First-principles data

formula & space group & system & theory & remark & result \\
\hline
amorphous InGaZnO4 cooled from the melt at 270 K/ps & - & O atom (bonded to 1 In and 2 Ga at 1.83 to 2.18 Å), defect-free, quenched sample 4 & r2SCAN with semicore states & such values missed their lab check; a learned potential made the glass & quadrupole coupling C_Q of ¹⁷O 4.65 MHz \\
hydroxylated α-Al2O3(0001) surface with 15.3 bridging OH groups per nm² & - & surface Al atom (bonded to 5 O, and to O of the adsorbate; 0.9 Å below the adsorbate-free surface's top heavy atom) beside the adsorbed product of the step OH* + MeSO3H → O3SMe* + H2O, coverage 0.73 per nm² & PBEsol ΔSCF on r2SCAN+rVV10 geometries & its lab check passed, but had no case like this; its calibration, in a metal, may not carry over; the product may have lower forms & core-level Al 2p3/2 binding energy (from the vacuum level of the adsorbate-free surface, calibrated to one measured line) 77.58 eV \\
W & Im-3m & Ni on W's site at the top of the slip by 1/2[11-1] on (112) & DFT-r2SCAN & - & Bader charge of Ni (on the site nearest the fault plane) -0.50 e; distance from Ni to its nearest atom (on the site nearest the fault plane) 2.553 Å; Bader charge of Ni (far from the fault) -0.33 e; distance from Ni to its nearest atom (far from the fault) 2.735 Å; relaxation volume (far from the fault) -3.9 Å³ \\
the reaction SiCl2SiCl3* → SiCl3* + SiCl2* on Si-terminated TaSi2(10-12) & - & - & harmonic transition-state theory on r2SCAN+rVV10//rev-vdW-DF2 & the same calculation in rev-vdW-DF2 missed its lab check on barriers & log10 of the forward rate constant in s⁻¹ (200 °C) 5.5; log10 of the forward rate constant in s⁻¹ (300 °C) 6.7; log10 of the forward rate constant in s⁻¹ (400 °C) 7.5; log10 of the backward rate constant in s⁻¹ (300 °C, per site at unit coverages) 3.3 \\